Simulation summary

Formula  Space group  Case  Theory  Result
Ca₃Y  P4/mmm  -  HSE06  density of states within about 0.2 eV of the Fermi energy 0.956 states/eV per atom; mean Fermi speed 3.540 10⁵ m/s
PtSn₂Te₆  P3̄m1  (101̄0) plane strained biaxially by -3.6%, remaining dimensions unchanged  rev-vdW-DF2  calculated energy band gap 0.00 eV
Pd5Al  Pmmn  -  PBEsol+DMFT  calculated energy band gap 0.00 eV
InLu₅N₆  C2/m  -  HSE06  electron band mass 0.28 m0